| Formula | Space group | Case | Method | Result |
|---|---|---|---|---|
| rhombohedral K3(B12H12)Br | R-3m | electron transport | r2SCAN + spin-orbit coupling | Seebeck coefficient at 900 K and a carrier concentration of 1e+18 cm⁻³ -535 uV/K; Seebeck coefficient at 900 K and a carrier concentration of 1e+19 cm⁻³ -339 uV/K; Seebeck coefficient at 900 K and a carrier concentration of 1e+20 cm⁻³ -159 uV/K |
| rhombohedral Ba6Y2W3O18 | R-3m | - | r²SCAN | average frequency weighted by the Ba partial VDOS 96 cm^-1; average frequency weighted by the Y partial VDOS 212 cm^-1; average frequency weighted by the W partial VDOS 192 cm^-1; average frequency weighted by the O partial VDOS 395 cm^-1 |
| antifluorite Rb2S | Fm-3m | - | r2SCAN+rVV10 | ω_max 212 cm^-1; highest zone-centre LO frequency 212 cm^-1; average phonon frequency ⟨ω⟩ 100 cm^-1; first-moment Debye temperature 192 K; largest phonon DOS gap 45 cm^-1; zero-point vibrational energy 18.6 meV/atom |
| MgGeO3 | P21/m | holes | r2SCAN + spin-orbit coupling | peak relaxation-time-normalized power factor at room temperature 23 ×10¹⁰ W/(m K² s); peak relaxation-time-normalized power factor at 600 K 32 ×10¹⁰ W/(m K² s); peak relaxation-time-normalized power factor at 900 K 33 ×10¹⁰ W/(m K² s) |